Simulation summary

1. coherent, periodic (001) multilayer of perovskite-phase SrTiO3 and SrZrO3, 2/2 cation-layer stacking, stress-free: DFT (PBEsol) (remark: not checked against measurements) formation energy relative to 0.5 perovskite SrTiO3 + 0.5 perovskite SrZrO3 57.9 meV per formula unit